Computed values

Task: estimate the WC result for ordered Ge₀.₇₅Si₀.₂₅O₂ in Immm (remark: doubtful: it includes the strain energy of another functional's geometry).
Answer: formation energy -1.96 eV/atom